Computed values

r2SCAN+U run on Bi₂NiFeO₆ in P4mm finished: ΔEf = -1.27 eV/atom